DFT results

PBE+D3(BJ) gives a 2D form of rhombohedral BiI₃ (layer number N = 1) an E_form of -0.71 eV atom⁻¹.
DFT (LDA) gives a 2D form of Ge₂NBr [Pmn2₁, no. 31] (layer number N = 1) an E_form of -0.28 eV atom⁻¹.
DFT-PBEsol predicts that NbTa₃Se₁₆I₂ [F222, no. 22] has an E_form of -0.58 eV atom⁻¹.
DFT-PBE gives B20 RuGe [P213] an E_form of -0.27 eV atom⁻¹.
MACE-MPA-0+D3(BJ) (machine-learned potential) predicts that CdGeI4 [Pm] has an E_form of -0.78 eV atom⁻¹.
PET-OMat-S (machine-learned potential) predicts that PdNiGeSi [Pmn21] has an E_form of -0.38 eV atom⁻¹.
revPBE predicts that the hafnium aluminum nitride Hf₃AlN [Cmcm, no. 63] (remark: doubtful: it includes the strain energy of another functional's geometry) has an E_form of -0.88 eV atom⁻¹.
DFT (LDA) predicts that Pt₃TiSi₃Ge [Pm, no. 6] (remark: doubtful: it includes the strain energy of another functional's geometry) has an E_form of -0.61 eV atom⁻¹.
PET-OMat-S+D3(BJ) (machine-learned potential) predicts that a 2D form of MoSeTe [Cm, no. 8] (layer number N = 1) has an E_form of -0.34 eV atom⁻¹.
DFT-PBE predicts that Zr2TiN3 [P-3m1] (remark: doubtful: it includes the strain energy of another functional's geometry) has an E_form of -1.70 eV atom⁻¹.
DFT (LDA) gives rocksalt LaS [Fm3̄m, no. 225] (remark: doubtful: it includes the strain energy of another functional's geometry) an E_form of -2.35 eV atom⁻¹. As measured, it has a formation enthalpy of -456 kJ/mol, or -2.363 eV/atom (298 K).
DFT-r2SCAN predicts that the scandium aluminum indium nitride Sc₆AlInN₈ [Cm, no. 8] (remark: doubtful: it includes the strain energy of another functional's geometry) has an E_form of -1.77 eV atom⁻¹.
LAK gives 6R-CaGe2 [R-3m] (remark: doubtful: it includes the strain energy of another functional's geometry) an E_form of -0.41 eV atom⁻¹.
PBEsol+D3(BJ) predicts that InLiRbCsCl₆ [R3m, no. 160] (remark: doubtful: it includes the strain energy of another functional's geometry) has an E_form of -1.83 eV atom⁻¹.
MACE-MPA-0 (machine-learned potential) predicts that the magnesium zinc cadmium oxide Mg₈ZnCdO₁₀ [C2/m, no. 12] has an E_form of -2.50 eV atom⁻¹.
revPBE predicts that Ni₃PtPd₂Au₂ intermetallic [Fmm2, no. 42] (remark: doubtful: it includes the strain energy of another functional's geometry) has an E_form of 0.10 eV atom⁻¹.